Calculated properties

ωB97M-V/C-PCM//B3LYP-D4 predicts that HF-induced Si–Si bond breaking in the water-solvated silicon model cluster SiH3-SiH3 (3 further explicit waters, etchant at 1 mol/L, associative path) (remark: this method missed its lab check) has a Gibbs energy change ΔG for forming the prereaction complex from the separated reactants at 25 °C of 33.3 kJ/mol, a Gibbs free energy change for forming the intermediate adduct from the separated reactants at 25 °C of 96.9 kJ/mol, a ΔG(TS2) vs. separated reactants (Si–Si cleavage, 2 H transfers, 25 °C) of 120.0 kJ/mol and a Gibbs free energy of the product complex relative to the separated reactants at 25 °C of -61.9 kJ/mol.
ωB97M-V/SMD//B3LYP-D4 predicts that Sn–O bond cleavage in Sn(OH)3-OSn(OH)3 (a cluster model of SnO2) by HF in aqueous solution (1 further explicit water, etchant at 1 mol/L, a path on which the metal first binds the new group) (remark: this method missed its lab check; includes the metal's uptake of water; the metal may hold too few waters; forms with a further bridge, which can be much lower, were left out) has a Gibbs energy change ΔG for forming the prereaction complex from the separated reactants at 25 °C of -6.0 kJ/mol, a ΔG at 25 °C from the separated reactants to the first transition state (Sn–F bond formation with hydrogen transfer) of -1.8 kJ/mol, a G(intermediate) − G(separated reactants) at 25 °C (bond intact, new non-aqua ligand on the metal) of -61.6 kJ/mol, a ΔG‡(TS2) with respect to the separated reactants for Sn–O bond scission at 25 °C of -7.4 kJ/mol and a Gibbs free energy of the product complex relative to the separated reactants at 25 °C of -8.0 kJ/mol.
LC-ωPBE-D3(BJ)/SMD//B3LYP-D4 gives the aqueous SiH(SiH3)(OH)-SiH3 + H3O⁺ reaction (acid hydrolysis of the Si–Si bond in a cluster model of silicon) (3 further explicit waters, etchant at 1 mol/L, associative path) (remark: this method missed its lab check; probably too high, as the hydronium must stay beside the bond) a Gibbs energy change ΔG for forming the prereaction complex from the separated reactants at 25 °C of 27.9 kJ/mol, a ΔG at 25 °C from the separated reactants to the first transition state (Si–O bond formation with hydrogen transfer) of 59.0 kJ/mol, a ΔG(TS2) vs. separated reactants (Si–Si cleavage, 2 H transfers, 25 °C) of 167.8 kJ/mol and a Gibbs free energy of the product complex relative to the separated reactants at 25 °C of -47.3 kJ/mol.
DLPNO-CCSD(T)/CBS//B3LYP-D4 plus ωB97M-V/SMD solvation gives Si-Cl cleavage by H2O(l) in SiCl(OH)2-Cl (3 further explicit waters, in pure water, associative path) (remark: this method missed its lab check) a Gibbs energy change ΔG for forming the prereaction complex from the separated reactants at 25 °C of 7.8 kJ/mol, a ΔG_TS1 relative to the sum of the isolated reactants (Si–O bond making, T = 25 °C) of 38.4 kJ/mol, a Gibbs free energy change for forming the intermediate adduct from the separated reactants at 25 °C of 22.8 kJ/mol and a Gibbs free energy of the product complex relative to the separated reactants at 25 °C of -20.5 kJ/mol.
ωB97M-V/C-PCM//B3LYP-D4 predicts that Si-Si bond oxidation in an aqueous medium with HO2⁻ as the oxidant (silicon represented by a Si(SiH3)2(OH)-SiH3 cluster) (6 further explicit waters, etchant at 1 mol/L, multistep oxidation) (remark: this method missed its lab check) has a Gibbs energy change ΔG for forming the prereaction complex from the separated reactants at 25 °C of -17.3 kJ/mol, a ΔG_TS1 relative to the sum of the isolated reactants (Si–O bond making, T = 25 °C) of 16.3 kJ/mol, a Gibbs free energy change for forming the intermediate adduct from the separated reactants at 25 °C of -2.3 kJ/mol, a G(TS2) − G(separated reactants) for Si–O bond making, Si–Si and O–O bond breaking and H transfer at 25 °C of 8.3 kJ/mol and a Gibbs free energy of the product complex relative to the separated reactants at 25 °C of -529.3 kJ/mol.
ωB97M-V/SMD//B3LYP-D4 gives the aqueous oxidation of the Ge-H bond of GeH(GeH3)(OH)-H (a cluster model of germanium) by H2O2 (3 further explicit waters, etchant at 1 mol/L, one-step oxidation) (remark: this method missed its lab check) a Gibbs energy change ΔG for forming the prereaction complex from the separated reactants at 25 °C of 22.5 kJ/mol and a Gibbs free energy of the product complex relative to the separated reactants at 25 °C of -363.8 kJ/mol.
r2SCAN-D4/SMD//B3LYP-D4 predicts that the aqueous cleavage of the Si-H bond of SiH(SiH3)2-H (a cluster model of silicon) by acid hydrolysis with H3O⁺ (3 further explicit waters, etchant at 1 mol/L, direct path with no adduct) (remark: this method missed its lab check; probably too high, as the hydronium must stay beside the bond) has a Gibbs energy change ΔG for forming the prereaction complex from the separated reactants at 25 °C of 34.5 kJ/mol, an activation free energy ΔG‡ for Si–H scission with Si–O bond formation and 2 H transfers at 25 °C (referenced to infinitely separated reactants) of 127.1 kJ/mol and a Gibbs free energy of the product complex relative to the separated reactants at 25 °C of -3.9 kJ/mol.
ωB97M-V/C-PCM//B3LYP-D4 predicts that the splitting of the Zn(OH)(H2O)2-OZn(OH)(H2O)2 cluster at its Zn-O linkage by H2PO4⁻ in aqueous medium (model for IGZO, ITO and other In, Ga, Zn or Sn oxides) (3 further explicit waters, etchant at 1 mol/L, a path on which the metal first binds the new group) (remark: this method missed its lab check; includes the metal's uptake of water; the metal may hold too few waters; forms with a further bridge, which can be much lower, were left out) has a Gibbs energy change ΔG for forming the prereaction complex from the separated reactants at 25 °C of -25.3 kJ/mol, a ΔG_TS1 relative to the sum of the isolated reactants (Zn–O bond making, T = 25 °C) of -9.6 kJ/mol, a ΔG for forming the first intermediate, with the bond unbroken and a new non-water ligand on the metal, from the separate reactants at 25 °C of -50.1 kJ/mol, a G(INT2) − G(separated reactants) at 25 °C (bond intact, new non-aqua ligand on the metal) of -40.8 kJ/mol, a G_rel of the 3rd TS (Zn-O bond-breaking step, T = 25 °C, zero at isolated reactants) of -14.0 kJ/mol and a Gibbs free energy of the product complex relative to the separated reactants at 25 °C of -28.7 kJ/mol.
DLPNO-CCSD(T)/CBS//B3LYP-D4 plus ωB97M-V/SMD solvation predicts that the aqueous cleavage of the Si-O bond of Si(OSiH3)(OH)2-OSiH3 (a cluster model of SiO2) by HF (2 further explicit waters, etchant at 1 mol/L, associative path) (remark: this method missed its lab check) has a Gibbs energy change ΔG for forming the prereaction complex from the separated reactants at 25 °C of 29.4 kJ/mol, a Gibbs free energy of the first transition state (Si-F bond formation and 2 H transfers) relative to the separated reactants at 25 °C of 78.0 kJ/mol, a G_rel of the 1st intermediate (adduct, T = 25 °C, referenced to separated reactants) of 59.3 kJ/mol, a Gibbs energy ΔG of the 2nd intermediate (addition complex) relative to the infinitely separated reactants at 25 °C of 48.4 kJ/mol, a G_rel of the 3rd TS (Si-O bond-breaking step, T = 25 °C, zero at isolated reactants) of 48.7 kJ/mol and a Gibbs free energy of the product complex relative to the separated reactants at 25 °C of 15.6 kJ/mol.
ωB97M-V/C-PCM//B3LYP-D4 gives the wet-chemical step in which aqueous OH⁻ breaks the Si-F bond on post-halogen-etch silicon (modeled as the cluster SiH(SiH3)2-F) (3 further explicit waters, etchant at 1 mol/L, associative path) (remark: this method missed its lab check) a Gibbs energy change ΔG for forming the prereaction complex from the separated reactants at 25 °C of 35.8 kJ/mol, a Gibbs free energy change for forming the intermediate adduct from the separated reactants at 25 °C of -24.4 kJ/mol, a ΔG‡(TS2) with respect to the separated reactants for Si–F bond scission at 25 °C of -15.2 kJ/mol and a Gibbs free energy of the product complex relative to the separated reactants at 25 °C of -30.3 kJ/mol.
r2SCAN-D4/SMD//B3LYP-D4 gives OH⁻ attack in water that opens the SiF2O(SiH2O)2 ring (a cluster mimicking strained SiO2) at the Si–O bond of SiF2-O (3 further explicit waters, etchant at 1 mol/L, associative path) (remark: this method missed its lab check) a Gibbs energy change ΔG for forming the prereaction complex from the separated reactants at 25 °C of 25.0 kJ/mol, a ΔG at 25 °C from the separated reactants to the first transition state (Si–O bond formation with hydrogen transfer) of 21.8 kJ/mol, a Gibbs free energy change for forming the intermediate adduct from the separated reactants at 25 °C of -52.7 kJ/mol, a ΔG‡(TS2) with respect to the separated reactants for Si–O bond scission at 25 °C of -24.1 kJ/mol and a Gibbs free energy of the product complex relative to the separated reactants at 25 °C of -72.5 kJ/mol.
ωB97M-V/C-PCM//B3LYP-D4 gives the aqueous cleavage of the Ge-N bond of Ge(OH)3-NH2 (a cluster model of the oxidised surface of a nitride of Ge) by H2O2 (keeping its O-O bond) (3 further explicit waters, etchant at 1 mol/L, associative path) (remark: this method missed its lab check) a Gibbs energy change ΔG for forming the prereaction complex from the separated reactants at 25 °C of 12.8 kJ/mol, a Gibbs free energy of the first transition state (Ge-O bond formation and 2 H transfers) relative to the separated reactants at 25 °C of 50.6 kJ/mol, a G_rel of the 1st intermediate (adduct, T = 25 °C, referenced to separated reactants) of -15.2 kJ/mol, a G(TS2) − ΣG(isolated reactants) for the Ge–O bond-forming step at 25 °C of 24.0 kJ/mol, a Gibbs energy ΔG of the 2nd intermediate (addition complex) relative to the infinitely separated reactants at 25 °C of 11.8 kJ/mol and a TS3 Gibbs energy vs. free reactants (3 H transfers, 25 °C) of 38.9 kJ/mol.
PBE0-D3(BJ)/SMD//B3LYP-D4 gives the aqueous cleavage of the Si-Ge bond of Si(OSiH3)2(GeH3)-GeH3 (a cluster model of SiGe under its native oxide) by F⁻ (3 further explicit waters, etchant at 1 mol/L, associative path) (remark: this method missed its lab check) a Gibbs energy change ΔG for forming the prereaction complex from the separated reactants at 25 °C of 42.6 kJ/mol, a G_rel of the 1st intermediate (adduct, T = 25 °C, referenced to separated reactants) of 36.4 kJ/mol, a ΔG‡(TS2) with respect to the separated reactants for Si–Ge bond scission at 25 °C of 47.6 kJ/mol, a free energy of intermediate 2, with the bond cleaved and a new group on the centre, relative to the isolated reactants at 25 °C of 28.4 kJ/mol, a Gibbs free energy of intermediate 3 (bond cleaved, new group on the central atom) relative to the separated reactants at 25 °C of 49.3 kJ/mol and a Gibbs free energy of the product complex relative to the separated reactants at 25 °C of -45.8 kJ/mol.
ωB97M-V/SMD//B3LYP-D4 predicts that aqueous Ge-H bond breaking on germanium (GeH(GeH3)2-H cluster) with HCl as the etching species (3 further explicit waters, etchant at 1 mol/L, its parts already together, direct path with no adduct) (remark: this method missed its lab check) has a Gibbs energy change ΔG for forming the prereaction complex from the separated reactants at 25 °C of 28.9 kJ/mol, an activation free energy ΔG‡ for Ge–H scission with Ge–Cl bond formation and 2 H transfers at 25 °C (referenced to infinitely separated reactants) of 115.9 kJ/mol and a Gibbs free energy of the product complex relative to the separated reactants at 25 °C of -8.5 kJ/mol.
ωB97M-V/SMD//B3LYP-D4 predicts that Si–O bond cleavage in Si(OH)2F-OSiH3 (a cluster model of SiO2) by H2O2 in aqueous solution with the reagent's O–O bond left intact (3 further explicit waters, etchant at 1 mol/L, associative path) (remark: this method missed its lab check) has a Gibbs energy change ΔG for forming the prereaction complex from the separated reactants at 25 °C of 17.3 kJ/mol, a G_rel of the 1st intermediate (adduct, T = 25 °C, referenced to separated reactants) of 58.5 kJ/mol, a Gibbs free energy of the second transition state (H transfer) relative to the separated reactants at 25 °C of 77.6 kJ/mol, a Gibbs energy ΔG of the 2nd intermediate (addition complex) relative to the infinitely separated reactants at 25 °C of 72.5 kJ/mol, a G_rel of the 3rd TS (Si-O bond-breaking step, T = 25 °C, zero at isolated reactants) of 76.1 kJ/mol and a Gibbs free energy of the product complex relative to the separated reactants at 25 °C of 48.3 kJ/mol.
r2SCAN-D4/SMD//B3LYP-D4 gives the aqueous cleavage of the Si-N bond of SiF3-NHSiH3 (a cluster model of silicon nitride) by water (helped by NH3) (3 further explicit waters, etchant at 1 mol/L, associative path) (remark: this method missed its lab check) a Gibbs energy change ΔG for forming the prereaction complex from the separated reactants at 25 °C of 20.1 kJ/mol, a G_rel of the 1st intermediate (adduct, T = 25 °C, referenced to separated reactants) of -0.1 kJ/mol, a Gibbs energy ΔG of the 2nd intermediate (addition complex) relative to the infinitely separated reactants at 25 °C of -43.0 kJ/mol, a relative Gibbs energy of the third transition state (hydrogen transfer, 25 °C, separated reactants = 0) of -17.3 kJ/mol, a Gibbs energy ΔG at 25 °C of the third intermediate (an adduct) referenced to infinitely separated reactants of -20.7 kJ/mol and a ΔG for forming the fourth intermediate, an adduct, from the isolated reactants at 25 °C of -17.9 kJ/mol.